{"formula": "In-doped SiGe (F-43m, 3.7×10²⁰ cm⁻³, 1.56% of Si sites substituted)", "case": "long-range-ordered alloy, regularly spaced neutral dopants, constrained to the pristine r2SCAN cell", "xc": "DFT (r2SCAN)", "remark": "not checked against measurements", "mean Δa/a0 (free cell) [%]": 0.148, "dopant lattice expansion coefficient β = (Δa/a)/N [Å3]": 4.04, "calculated lattice-strain component of ΔEg upon doping [eV]": 0.007}
{"formula": "In-doped SiGe (F-43m, 7.3×10²⁰ cm⁻³, 3.12% of Si sites substituted)", "case": "long-range-ordered alloy, regularly spaced neutral dopants, constrained to the pristine r2SCAN cell", "xc": "DFT (r2SCAN)", "remark": "not checked against measurements", "mean Δa/a0 (free cell) [%]": 0.295, "dopant lattice expansion coefficient β = (Δa/a)/N [Å3]": 4.03, "calculated lattice-strain component of ΔEg upon doping [eV]": 0.014}
{"formula": "Al-doped 3C-SiC (F-43m, 7.6×10²⁰ cm⁻³, 1.56% of C sites substituted)", "case": "periodic neutral impurities, r2SCAN lattice of the undoped host", "xc": "DFT (r2SCAN)", "remark": "not checked against measurements", "mean Δa/a0 (free cell) [%]": 0.470, "dopant lattice expansion coefficient β = (Δa/a)/N [Å3]": 6.22, "calculated lattice-strain component of ΔEg upon doping [eV]": 0.009}
{"formula": "Ge (Fd-3m) with Ga on 0.463% of the Ge sites (2.0×10²⁰ cm⁻³)", "case": "periodic array of neutral dopants, at the undoped r2SCAN lattice", "xc": "DFT (r2SCAN)", "mean Δa/a0 (free cell) [%]": 0.000, "dopant lattice expansion coefficient β = (Δa/a)/N [Å3]": -0.01}
{"formula": "heavily doped Ge (Fd-3m) with Te substituting for 0.781% of the host atoms (3.4×10²⁰ cm⁻³)", "case": "periodic neutral impurities, r2SCAN lattice of the undoped host", "xc": "DFT (r2SCAN)", "mean Δa/a0 (free cell) [%]": 0.285, "dopant lattice expansion coefficient β = (Δa/a)/N [Å3]": 8.35}
{"formula": "heavily doped Ge (Fd-3m) with In substituting for 0.781% of the host atoms (3.4×10²⁰ cm⁻³)", "case": "periodic neutral impurities, r2SCAN lattice of the undoped host", "xc": "DFT (r2SCAN)", "mean Δa/a0 (free cell) [%]": 0.127, "dopant lattice expansion coefficient β = (Δa/a)/N [Å3]": 3.71}
{"formula": "R3m InGaZnO4 with 25% of the Zn atoms replaced by Ca (3.1×10²¹ cm⁻³)", "case": "Ga and Zn occupying separate layers, ordered neutral dopants, lattice vectors from the r2SCAN-relaxed undoped crystal", "xc": "DFT (r2SCAN)", "remark": "not checked against measurements", "mean Δa/a0 (free cell) [%]": 0.924, "relative c-axis expansion expected on cell optimization [%]": 1.406, "strain ⊥ c expected on cell optimisation [%]": 0.683, "dopant lattice expansion coefficient β = (Δa/a)/N [Å3]": 3.01, "calculated lattice-strain component of ΔEg upon doping [eV]": -0.119}
{"formula": "N-doped SiGe (F-43m, 3.7×10²⁰ cm⁻³, 1.56% of Ge sites substituted)", "case": "chemically ordered alloy, ordered neutral dopants, lattice constants fixed at pristine r2SCAN values, dopant site symmetry 3m", "xc": "DFT (r2SCAN)", "remark": "not checked against measurements", "mean Δa/a0 (free cell) [%]": -0.238, "dopant lattice expansion coefficient β = (Δa/a)/N [Å3]": -6.49, "calculated lattice-strain component of ΔEg upon doping [eV]": -0.011}